First-principles data

[HSE] SbTe (P63/mmc), started as NiAs type: calculated band gap = 0.00 eV
[GGA-PBEsol] Au4ClI3 (Cm), at 0.5 GPa: calculated band gap = 1.49 eV
[PW91] tetragonal Bi2 O2 Se1 (I4/mmm, no. 139), on the lattice of Y2O2Se: calculated band gap = 0.74 eV
[HSEsol] orthorhombic B1 O3 Y1 (Pnma, no. 62), at 3 GPa: calculated band gap = 6.54 eV